Simulation summary

O vacancy near the interface of monoclinic-phase HfO₂(001) on an amorphous SiO₂ layer, 1.7 Å into the monoclinic HfO2 from interface 2, total charge +1, reaction: H in the O vacancy → the vacancy + H on a nearby anion / HISS + transition-state theory with a kT/h prefactor (remark: one path at one site in one model; not checked against measurements) / log10 of the zero-point-energy-corrected forward reaction frequency in Hz (s⁻¹) at 125 °C -23.5 / log10 of the zero-point-energy-corrected forward reaction frequency in Hz (s⁻¹) at 400 °C -8.4 / log10 of the ZPE-corrected reverse rate constant in s⁻¹ at 125 °C 2.6 / log10 of the ZPE-corrected reverse rate constant in s⁻¹ at 400 °C 7.0
normal Si-O bond in the near-interface region of SiO₂ on the polar faces of Al₀.₂₅Ga₀.₇₅N, 1.6 Å into the amorphous SiO2 from interface 1, the metal face, (0001), of Al0.25Ga0.75N against SiO2, total charge 0, reaction: Si-O + HF → Si-F + H-O / r²SCAN+rVV10 + transition-state theory with a kT/h prefactor (remark: one path at one site in one model; may include a change elsewhere in the stack; not checked against measurements) / log10 of the zero-point-energy-corrected forward reaction frequency in Hz (s⁻¹) at 125 °C -8.0 / log10 of the zero-point-energy-corrected forward reaction frequency in Hz (s⁻¹) at 400 °C 0.8 / log10 of the ZPE-corrected reverse rate constant in s⁻¹ at 125 °C -21.1 / log10 of the ZPE-corrected reverse rate constant in s⁻¹ at 400 °C -7.0
a Si dangling bond (backed by three O) near the interface of SiO2 on Si0.5Ge0.5(001) strained to Si, 3.6 Å into the amorphous SiO2 from interface 2, total charge 0, reaction: Si-H + H′2 → Si-H′ + HH′ / HISS + transition-state theory with a kT/h prefactor (remark: one path at one site in one model; an end point may not be fully relaxed; the same calculation in HSE06 missed its lab check) / log10 of the zero-point-energy-corrected forward reaction frequency in Hz (s⁻¹) at 125 °C -18.8 / log10 of the zero-point-energy-corrected forward reaction frequency in Hz (s⁻¹) at 400 °C -5.6 / log10 of the ZPE-corrected reverse rate constant in s⁻¹ at 125 °C -22.5 / log10 of the ZPE-corrected reverse rate constant in s⁻¹ at 400 °C -7.8
a regular Si-O bond near the interface of amorphous Y2O3 on amorphous SiO2, 0.7 Å into the amorphous SiO2 from interface 1, total charge 0, reaction: among the atoms of Si-O + a free H atom, a step that breaks Y-O, Y-O and Si-O and forms Y-O, Y-O, Y-O and O-H / r²SCAN + transition-state theory with a kT/h prefactor (remark: one path at one site in one model; a more direct path may be much lower; an end point may not be fully relaxed; may include a change elsewhere in the stack; not checked against measurements) / log10 of the zero-point-energy-corrected forward reaction frequency in Hz (s⁻¹) at 125 °C -0.2 / log10 of the zero-point-energy-corrected forward reaction frequency in Hz (s⁻¹) at 400 °C 5.4 / log10 of the ZPE-corrected reverse rate constant in s⁻¹ at 125 °C -3.6 / log10 of the ZPE-corrected reverse rate constant in s⁻¹ at 400 °C 3.4
an As dangling bond (backed by two Ga and one In) near the interface of Al2O3 on In0.5Ga0.5As(110), 1.1 Å into the In0.5Ga0.5As from interface 2, the lower (110) face of In0.5Ga0.5As against Al2O3, total charge -1, reaction: As-H + H in a bond of the channel → bare As + H2 / HISS + transition-state theory with a kT/h prefactor (remark: one path at one site in one model; the bonds that change differ from those named; the reactants have a lower arrangement; not checked against measurements) / log10 of the zero-point-energy-corrected forward reaction frequency in Hz (s⁻¹) at 125 °C 4.7 / log10 of the zero-point-energy-corrected forward reaction frequency in Hz (s⁻¹) at 400 °C 8.3
undercoordinated As with two Ga neighbours and one As neighbour near the Al₂O₃/GaAs(001) interface with an As-terminated GaAs, 1.6 Å into the GaAs from interface 2, the lower As-terminated (001) face of GaAs against Al2O3, total charge 0, reaction: As-H + H′2 → As-H′ + HH′ / HISS + transition-state theory with a kT/h prefactor (remark: one path at one site in one model; an end point may not be fully relaxed; more than one step, with one saddle converged; the path dips below its start; not checked against measurements) / log10 of the zero-point-energy-corrected forward reaction frequency in Hz (s⁻¹) at 125 °C 1.5 / log10 of the zero-point-energy-corrected forward reaction frequency in Hz (s⁻¹) at 400 °C 6.4
Ge dangling bond backed by two Si and one Ge near the interface of SiO₂ on relaxed Si₀.₇₅Ge₀.₂₅(001), 1.4 Å into the Si0.75Ge0.25 from interface 1, total charge 0, reaction: Ge• + H2O → Ge-OH + H / LC-ωPBE + transition-state theory with a kT/h prefactor (remark: one path at one site in one model; the bonds that change differ from those named; the released atom ends up bonded, not free; more than one step, with one saddle converged; not checked against measurements) / log10 of the zero-point-energy-corrected forward reaction frequency in Hz (s⁻¹) at 125 °C -8.4 / log10 of the zero-point-energy-corrected forward reaction frequency in Hz (s⁻¹) at 400 °C 0.5
nitrogen vacancy near the Al₂SiO₅/GaN(0001) interface, 6.2 Å into the GaN from interface 2, the N face, (000-1), of GaN against Al2SiO5, total charge +2, reaction: H in the N vacancy → the vacancy + H on a nearby anion / HISS + transition-state theory with a kT/h prefactor (remark: one path at one site in one model; not checked against measurements) / log10 of the zero-point-energy-corrected forward reaction frequency in Hz (s⁻¹) at 125 °C -19.8 / log10 of the zero-point-energy-corrected forward reaction frequency in Hz (s⁻¹) at 400 °C -6.2
O vacancy near the SiO₂/GaN interface, polar faces of GaN, 1.1 Å into the amorphous SiO2 from interface 2, the N face, (000-1), of GaN against SiO2, total charge +1, reaction: Si-H-Si → Si-Si + H on a nearby anion / r²SCAN + transition-state theory with a kT/h prefactor (remark: one path at one site in one model; not checked against measurements) / log10 of the zero-point-energy-corrected forward reaction frequency in Hz (s⁻¹) at 125 °C -10.5 / log10 of the zero-point-energy-corrected forward reaction frequency in Hz (s⁻¹) at 400 °C -0.7 / log10 of the ZPE-corrected reverse rate constant in s⁻¹ at 125 °C -11.4 / log10 of the ZPE-corrected reverse rate constant in s⁻¹ at 400 °C -1.2
a regular Si-Ge bond near the interface of SiO2 on Ge(001), 0.2 Å into the amorphous SiO2 from interface 2, total charge 0, reaction: Si-Ge + H2O → Si-OH + H-Ge / r²SCAN + transition-state theory with a kT/h prefactor (remark: one path at one site in one model; not checked against measurements) / log10 of the zero-point-energy-corrected forward reaction frequency in Hz (s⁻¹) at 125 °C 2.0 / log10 of the zero-point-energy-corrected forward reaction frequency in Hz (s⁻¹) at 400 °C 6.7 / log10 of the ZPE-corrected reverse rate constant in s⁻¹ at 125 °C 0.2 / log10 of the ZPE-corrected reverse rate constant in s⁻¹ at 400 °C 5.6
regular hafnium–oxygen bond near the interface of HfO₂ on silicon(001), 1.7 Å into the amorphous HfO2 from interface 1, the upper (001) face of Si against HfO2, total charge 0, reaction: among the atoms of Hf-O + HF, a step that breaks Si-O, O-Hf, O-H and Hf-F and forms Si-F, O-H and O-Hf / r²SCAN + transition-state theory with a kT/h prefactor (remark: one path at one site in one model; a more direct path may be much lower; an end point may not be fully relaxed; not checked against measurements) / log10 of the zero-point-energy-corrected forward reaction frequency in Hz (s⁻¹) at 125 °C -17.6 / log10 of the zero-point-energy-corrected forward reaction frequency in Hz (s⁻¹) at 400 °C -4.9 / log10 of the ZPE-corrected reverse rate constant in s⁻¹ at 125 °C 1.4 / log10 of the ZPE-corrected reverse rate constant in s⁻¹ at 400 °C 6.3
a regular Hf-O bond near the interface of amorphous HfO2 on monolayer WSe2, 2.4 Å into the amorphous HfO2 from interface 1, total charge 0, reaction: Hf-O + HF → Hf-F + H-O / RPBE + transition-state theory with a kT/h prefactor (remark: one path at one site in one model; not checked against measurements) / log10 of the zero-point-energy-corrected forward reaction frequency in Hz (s⁻¹) at 125 °C -0.7 / log10 of the zero-point-energy-corrected forward reaction frequency in Hz (s⁻¹) at 400 °C 5.1 / log10 of the ZPE-corrected reverse rate constant in s⁻¹ at 125 °C -0.9 / log10 of the ZPE-corrected reverse rate constant in s⁻¹ at 400 °C 5.0